Simulation summary

When vacancy-mediated migration of zinc in TaN (tantalum nitride) [P-6m2] (on N's site, paired with a vacancy of N, rich limits set by the pure elements or spontaneous vacancies, ignoring other compounds) is calculated with r2SCAN (remark: this method missed its lab check; may not be converged with the cell's size; diffusion in real samples may be far faster), the Ta-rich activation energy for diffusion via equilibrium vacancies is 5.33 eV and the N-rich activation energy for diffusion via equilibrium vacancies is 7.98 eV.

When gaseous Zr(OiPr) (name: isopropoxozirconium) is calculated with binary-encounter-Bethe (BEB) theory on G0W0 levels//ωB97X-D3(BJ) (remark: not checked against measurements), the electron-impact total ionization cross section (TICS) at 50 eV is 17.2 Å², the electron-impact total ionization cross section (TICS) at 70 eV is 17.4 Å², the electron-impact total ionization cross section (TICS) at 100 eV is 16.5 Å², the electron-impact total ionization cross section (TICS) at 200 eV is 12.8 Å², the electron-impact total ionization cross section (TICS) at 500 eV is 7.39 Å² and the electron-impact total ionization cross section (TICS) at 1000 eV is 4.46 Å².

We ran one-shot HSE06 on r²SCAN+rVV10 orbitals and geometries on an unsupported (010) nanosheet comprising 6 cationic layers of orthorhombic Pca21-HfO2 (polar axis c, with 2 × (O replaced by 2 F) on each face per 26 Å² cell) (remark: not checked against measurements; it may have no barrier to the lower form; only metastable) and found that its surface energy σ (mean of both faces, relative to the crystal and free HF and H2O at 0 K) is -1.03 J m-2 and its E_rel w.r.t. bulk monoclinic P21/c, HF(g) and H2O(g) at 0 K is -209.9 meV per cation.

We ran HISS on a single oxygen vacancy near the interface between (100)-oriented orthorhombic HfO2 and the amorphous SiO2 beneath it (0.3 Å into the orthorhombic HfO2 from interface 1, total charge 0, reaction: the O vacancy + H2 → 2 H on its cations) (remark: one path at one site in one model; the bonds that change differ from those named; not checked against measurements) and found that its ΔE‡ (forward) is 1.47 eV, its activation energy of the reverse reaction is 2.05 eV and its reaction energy ΔE_r (E_FS − E_IS) is -0.58 eV.

When wurtzite GaN with Be on 4.17% of the cation sites and Zr on 4.17% of the cation sites (stress-free, one quasi-random Ga44Be2Zr2N48 cell, single domain) is calculated with PBEsol (remark: the same calculation in r2SCAN+rVV10 missed its lab check), the piezoelectric strain coefficient d33 is 3.2 pm/V, the piezoelectric strain coefficient d31 is -1.6 pm/V, the piezoelectric strain coefficient d15 is -3.2 pm/V and the d33,f with in-plane substrate clamping, along c is 2.33 pm/V.

When the B_{Si}–Al_{Si} pair in 3C-silicon carbide [F-43m] (in its lowest form at each charge) is calculated with r2SCAN (remark: not checked against measurements), the E(0/-) - E_VBM is 0.28 eV, the pressure dependence of the (0/-1) level above E_V, d(E_T − E_V)/dP is -6 meV/GPa and the d[E_C − ε(0/-1)]/dP is 3 meV/GPa.

We ran HSE06 on the La_{Zr}–La_{Zr} pair in baddeleyite (zirconia) (charge -1, spin 1/2, about C1 symmetry, nucleus: Zr with 7 O at 2.07 to 2.20 Å, 2.18 Å from the atom with the most spin) (remark: this charge is never the stable one; the isotropic part is numerically unsure by about 3 MHz; the isotropic part lacks core polarization) and found that its smallest-magnitude principal value of the ⁹¹Zr hyperfine tensor is 10.1 MHz, its intermediate-magnitude principal value of the ⁹¹Zr hyperfine tensor is 11.5 MHz and its zirconium-91 principal hyperfine coupling (largest in magnitude) is 12.4 MHz.

When vacancy-mediated migration of rhodium in V2AlC (vanadium aluminum carbide) [P63/mmc] (on Al's site, paired with a vacancy of Al) is calculated with RPBE on r²SCAN geometries (remark: not checked against measurements), the solute–vacancy binding enthalpy at 0 K (positive when the pair is bound) is -0.08 eV.

When a C atom (in C3H9Sn; bonded to 3 H and Sn; one of 3 alike) of the adsorbed product of the step O-H* + SnMe4 → O-SnMe3* + CH4 on hydroxyl-covered wurtzite-type ZnO(0001) bearing 5.6 bridge-bonded OH groups per square nanometer (coverage 0.92 per nm²) is calculated with r²SCAN ΔSCF on r²SCAN+rVV10 geometries (remark: not checked against measurements; the slab has an unscreened polarization field; the product may have lower forms), the core-level C 1s binding-energy shift (relative to C bonded to 3 H and Sn in gaseous SnMe4) is -1.29 eV, the initial-state part of the C 1s shift (relative to C bonded to 3 H and Sn in gaseous SnMe4) is -0.19 eV and the final-state (screening) part of the C 1s shift (relative to C bonded to 3 H and Sn in gaseous SnMe4) is -1.10 eV.

When the reaction Ga-N-H* + TaCl5 → Ga-N-TaCl4* + HCl (next cycle's ligand exchange; following N-H* + GaMe3 → N-GaMe2* + CH4 and then N-GaMe2* + NH3 → N-GaMe(NH2)* + CH4 and then N-GaMe(NH2)* + NH3 → N-Ga(NH2)2* + CH4; the grafted Ga is bonded to one N and one NH2 of the surface) on β-phase Si3N4(0001) at coverages of 6.0 NH2 nm⁻² and 6.0 NH nm⁻² (1.50 nm² cell) is calculated with r²SCAN+rVV10 (remark: this method missed its lab check on barriers), the E_act, referenced to an intermediate is 0.72 eV, the ΔE_TS (vs. separated reactants) is -1.60 eV, the activation energy of the back reaction from an intermediate is 0.49 eV and the overall energy barrier including desorption (largest rise from any state to a subsequent one) is 1.11 eV.

When a Rh_{Ge} center in rutile germanium dioxide (charge +1, spin 1, about D2h symmetry, nucleus: Ge with 6 O at 1.85 to 1.90 Å, 3.47 Å from the atom with the most spin, mean of 4 alike) is calculated with DD-PBE0 on HSE06 geometries, the e²qQ/h of ⁷³Ge is 15.8 MHz and the atomic spin population (Voronoi partitioning) is 0.000 electrons.

We ran rev-vdW-DF2 on an ordered monolayer of the amine C4H11N (R-NH2 → RNH2*, R = butyl) on bare rutile SnO2(110) (4.66 molecules per nm², 2 per cell) (remark: this kind of calculation missed its lab check; sensitive to the slab's thickness; not every molecule is bonded to the surface) and found that its monolayer height, measured from the uncoated surface's highest atom to the molecules' highest atom with H omitted is 5.7 Å.

We ran PBEsol on Pt randomly substituted for Rh in Rh (rhodium) [Fm-3m] (5.8 per 100 lattice sites) and found that its electronic density of states at the Fermi energy, N(E_F) is 1.2 states/(eV atom).

When Cl_{i} migration in Ta2C (tantalum hemicarbide) [P-3m1] (at rest Cl takes a site of C and pushes that atom out, in the slowest direction, along [001]) is calculated with r²SCAN + harmonic transition-state theory (remark: not checked against measurements; the lowest interstitial has a host atom off its site, which may take a high barrier to reach; in the undisturbed crystal it would dissolve less, bind to vacancies more strongly and perhaps move faster; one saddle of the network is mostly a move of host atoms, with an assumed prefactor; one hop wasn't confirmed by a DFT saddle, so a barrier may be higher; most of the impurity would be trapped at vacancies, so a measured diffusivity would be lower; reaching this path from the most stable site may cost more), the log10 of the diffusion coefficient in m²/s at 100 °C is -56.8, the log10 of the diffusion coefficient in m²/s at 400 °C is -34.6, the log10 of the diffusion coefficient in m²/s at 800 °C is -24.3, the apparent activation energy of the diffusion coefficient at 400 °C is 3.69 eV and the log10 D_0 (D_0 in m²/s, T = 400 °C) is -7.0.

When an O atom (bonded to 1 In and 2 Ga; 3.36 Å from the defect) at interstitial H (charge +1; as a hydroxyl; nearest metals Zn at 2.3 Å, Ga at 2.6 Å, In at 2.6 Å, In at 2.7 Å and Ga at 2.9 Å) in amorphous In-Ga-Zn oxide (In:Ga:Zn = 2:3:1) is calculated with r2SCAN (remark: such values missed their lab check; a learned potential made the glass), the ¹⁷O quadrupole coupling C_Q (eQV_zz/h) is 4.84 MHz and the η (EFG) is 0.65.

We ran PBEsol on rescaled r²SCAN geometries on a free-standing (101) nanofilm (thickness 0.59 nm) of MoSi2 (molybdenum disilicide) [I4/mmm] (6 atomic layers, both faces Si-terminated and cut 0.99 Å above the next Mo layer, with 7.4 N atoms/nm² adsorbed in an ordered layer on the top face, 300 K, current along [1-1-1]) (remark: not checked against measurements; partly reconstructed from the ideal cut; functionals differ widely on its moments) and found that its Sharvin conductance per width G_Sh/W at a Fermi-level offset of -0.2 eV is 3.63 G₀/nm, its Sharvin conductance per width G_Sh/W at a Fermi-level offset of -0.1 eV is 3.36 G₀/nm, its Sharvin conductance per width G_Sh/W at a Fermi-level offset of +0.1 eV is 3.74 G₀/nm and its Sharvin conductance per width G_Sh/W at a Fermi-level offset of +0.2 eV is 3.72 G₀/nm.